We ran HLE16 on Rb2KI3 (P-3m1) and found that its calculated Eg is 5.81 eV.

When Hg4Mg2STe5 (#156) is calculated with LDA, the calculated Eg is 0.00 eV.